Crystal & System & Method & Remark & Result \\
\hline
a-SiO₂ (4.1 OH/nm²) & triisobutylaluminium adsorbed on a full inhibitor layer of (dimethylamino)trimethylsilane (bound by SiMe3(NMe2) + H* → SiC3H9* + C2H7N; 2.8 per nm²), less one molecule per cell,, 1.45 nm² surface unit cell & optB88-vdW//r2SCAN+rVV10 & not checked against measurements; one patch of a glass that a learned potential made; the slab has a lower form & molecular adsorption energy (negative if bound) -1.35 eV \\
hydroxylated monoclinic HfO2(-111), with 2.3 terminal OH and 2.3 bridging OH per nm² & reaction O-[C3H9Si]* + Ru(EtCp)2 → O-Ru(EtCp)* + [C3H9Si]EtCp (Ru(EtCp)2 = bis(ethylcyclopentadienyl)ruthenium) at a full inhibitor layer of (dimethylamino)trimethylsilane (bound by SiMe3(NMe2) + H* → SiC3H9* + C2H7N; 3.1 per nm²), less one molecule per cell,, 1.31 nm² cell, gas at 10 Pa & transition-state theory on HSE06-D3(BJ)//r2SCAN+rVV10 & not checked against measurements; from a constrained structure, not a true saddle; the final products' energy is unknown; the reference layer relaxed to a lower form; with estimated vibrations & log10 of the net rate per site in s⁻¹, ignoring competing reactions (150 °C) -48.4; log10 of the net rate per site in s⁻¹, ignoring competing reactions (250 °C) -39.4; log10 of the net rate per site in s⁻¹, ignoring competing reactions (350 °C) -33.2 \\
bare TiN(100) & tricarbonyl(trimethylenemethane)ruthenium adsorbed on a full inhibitor layer of imidazole (bound by imidazole → C3H3N2* + ½ H2; 3.9 per nm²), less one molecule per cell,, 1.78 nm² cell, gas at 10 Pa & transition-state theory on rev-vdW-DF2//r2SCAN+rVV10 & not checked against measurements; with estimated vibrations & log10 of the equilibrium fractional coverage by the intact molecule, ignoring reactions (250 °C) -5.1 \\
clean (110) facet of W & methoxo(methyl)bis(methylcyclopentadienyl)hafnium adsorbed on a full inhibitor layer of butanethiol (bound by BuSH → C4H9S* + ½ H2; 6.1 per nm²), 1.48 nm² surface unit cell & r2SCAN+rVV10 & not checked against measurements & molecular adsorption energy (negative if bound) -0.57 eV \\
clean (0001) facet of Ru & tetrakis(dimethylamido)hafnium adsorbed on a full inhibitor layer of butyltrihydroxysilane (bound by Si(nBu)(OH)3 → SiC4H11O3* + ½ H2; 5.1 per nm²), 1.57 nm² surface unit cell & optB88-vdW//r2SCAN+rVV10 & not checked against measurements & molecular adsorption energy (negative if bound) -0.87 eV \\
clean (111) facet of Cu & reaction 2 PC6H6O3* → PC6H6O2* + PC6H5O3* + HO* at a full inhibitor layer of phenylphosphonic acid (bound by PhPO3H2 → PC6H6O3* + ½ H2; 4.7 per nm²), 1.48 nm² surface unit cell & rev-vdW-DF2//r2SCAN+rVV10 & r2SCAN+rVV10 missed its lab check on layers' densities and losses; other bonds change too; the products may lie far above their lowest places & reaction energy (to the adsorbed products) 2.21 eV \\